HfZrTiS6 [Cm] was studied in mBEEF (remark: doubtful), where its electron effective mass equals 0.84 m_e.

Al$_2$B$_3$N$_5$ [No. 119] (at 2.5 GPa) was studied in HSE06, where its lattice constant a equals 2.725 Å, its lattice constant c equals 20.00 Å, its density equals 3.498 g/cm³, its mean distance to the nearest neighbour equals 1.672 Å, its shortest distance from Al to its first shell of neighbours equals 1.811 Å and its longest distance from Al to its first shell of neighbours equals 1.820 Å.

Ag$_2$CaSrCl$_6$ [No. 146] was studied in HSE06, where its computed band gap equals 4.09 eV.

SrIn$_5$Pd$_2$ [No. 71] was studied in PBEsol, where its bulk modulus equals 67 GPa.